Calculated properties

Q: What does r2SCAN meta-GGA give for Cu2SiTe3 (Cc)?
A: The lattice thermal conductivity along [001] at 300 K obtained by solving the BTE with r2SCAN force constants is 6.30 W/(m K).

Task: estimate the r²SCAN+U result for CdMn2O4 (I41/amd).
Answer: net magnetization 0.00 μB per atom

Task: estimate the r²SCAN+rVV10 result for Ba5Ga6O14 (Cmc21).
Answer: net magnetization 0.00 μB per atom

Task: estimate the r²SCAN+rVV10 result for LaIn3 (Pm-3m).
Answer: net magnetization 0.00 μB per atom

Task: estimate the HSE06 hybrid DFT result for Ga2Sb2C4N2H16Se7 (C2/c).
Answer: calculated direct gap E_g^dir 2.96 eV

Task: estimate the an optimally tuned hybrid (PBE-based, with a spin-orbit correction) result for BaGa2GeSe6 (P1).
Answer: calculated E_g^dir − E_g (optimally tuned hybrid) 0.00 eV

Q: What does r²SCAN+rVV10 give for Au2S3 (Fdd2)?
A: The calculated density is 6.38 g/cc, the energy relative to competing phases is 231 meV per atom and the cohesive energy (E_coh) is 3.21 eV atom⁻¹.
When Au2S3 (amorphous) is measured, the density is 8.75 g/cm³.

Task: estimate the r²SCAN+rVV10 result for the Al6Cl24NaSb7Te8(11-1) surface (P1).
Answer: γ_surf 0.18 J m-2